First-principles data

Q: What does r2SCAN+rVV10 give for MoF6 adsorbed on a full inhibitor layer of acetic acid (bound by AcOH → C2H3O2* + ½ H2; 7.4 per nm²) on W (110), bare (slab cell with a surface area of 1.48 nm²) (remark: not checked against measurements; the adsorbed precursor is ionized, so this holds only at about one per cell)?
A: The E_ads of the molecule (negative = bound) is -1.72 eV.

Task: estimate the PBEsol ΔSCF on r2SCAN+rVV10 geometries result for a surface O atom (bonded to H and Si, and to Zr of the adsorbate; level with the adsorbate-free surface's top heavy atom) beside the adsorbed product of the step O-Zr(NEtMe)3* + H2O → O-Zr(NEtMe)2(OH)* + HNEtMe (earlier: Zr(NEtMe)4 binds at O-H and loses NEtMe as HNEtMe) on α-cristobalite SiO2(101) surface with 4.9 single silanol groups per nm² (0.61 nm⁻² coverage) (remark: its lab check passed, but had no case like this; the product may have lower forms).
Answer: O 1s core ionization energy (relative to the vacuum level of the surface with no adsorbate, calibrated using one experimental peak) 538.84 eV and O 1s relative binding energy (substrate line set to zero) 0.90 eV

Q: What does r2SCAN ΔSCF on r2SCAN+rVV10 geometries give for a surface Si atom (bonded to 4 Ni and Si, and to Cl and Mo of the adsorbate; level with the adsorbate-free surface's top heavy atom) beside intact adsorbed MoCl5 on clean NiSi(010) (Pnma setting, b the shortest axis) (0.89 nm⁻² coverage) (remark: its lab check passed, but had no case like this; the thin slab distorts; the surface is metastable, as it has a lower form; partly dissociated, with a bond stretched by over 18%; at best metastable, as a reacted form is lower)?
A: The Si 2p3/2 XPS peak position on a Fermi-referenced binding-energy scale calibrated with one measured line is 100.04 eV, the Si 2p3/2 relative binding energy (substrate line set to zero) is 0.47 eV, the initial-state contribution to the Si 2p3/2 core-level shift relative to the substrate peak is 0.38 eV and the ΔBE_final(Si 2p3/2) vs. substrate peak is 0.09 eV.

Task: estimate the r2SCAN+rVV10 result for the reaction HBr(g) → HBr(surface, split or whole) on HBr-modified α-Al2O3(0001) (2.9 molecules/nm² adsorbed on the bare surface) (A = 1.37 nm² per surface cell) (remark: not checked against measurements).
Answer: integral reaction energy at this coverage, averaged from zero coverage -2.19 eV and interval-averaged reaction energy (coverage from 0.7/nm² to the current coverage) -2.17 eV

Task: estimate the ωB97M-V without VV10//ωB97X-D3(BJ) result for gaseous MoH3 (name: molybdenum trihydride).
Answer: molecular dipole moment 2.70 D

Q: What does RPBE + dilute-defect thermodynamics with r2SCAN vibrations give for Al on Re's site in Al6Re in Cmcm (remark: not checked against measurements)?
A: The lg c_d at thermal equilibrium, 400 °C, stoichiometric material, c_d per lattice site is -9.7, the log10 of the equilibrium defect site fraction (per lattice site) at 400 °C, 0.2 at.% Al excess is -2.8 and the log10 of the equilibrium defect site fraction (per lattice site) at 400 °C, 0.2 at.% Re excess is -19.2.

Q: What does CCSD(T)//ωB97X-D3(BJ) give for the gas-phase dissociation WCl3Br → WCl2Br + Cl (remark: not checked against measurements)?
A: The BDE at 0 K is 3.76 eV.

Task: estimate the r2SCAN on r2SCAN+rVV10 geometries result for a free-standing (011) film of 8 cation layers cut from monoclinic (P21/c) Hf0.5Zr0.5O2 (Hf and Zr in alternate planes, with 2 × (O replaced by 2 F) on each face per 38 Å² cell) (remark: not checked against measurements).
Answer: surface energy per unit area (mean of both faces, relative to the crystal and free HF and H2O at 0 K) -0.54 J/m², relative energy ΔE with the bulk m-phase (P21/c) and isolated HF and H2O at 0 K as reference states -156.8 meV per cation, ΔE per O → 2 F exchange vs. the bare slab (HF in, H2O out, negative if favorable) -2.582 eV and magnitude of the vacuum potential step across the slab 0.00 eV